Simulation summary

Task: estimate the TASK result for NaRa$_2$O$_6$Br (#225) (under biaxial strain of -1.5% in the (001) plane).
Answer: computed min. direct gap 2.266 eV

Task: estimate the LDA result for Mg2AgGaTe4 (I-42m).
Answer: computed min. direct gap 1.200 eV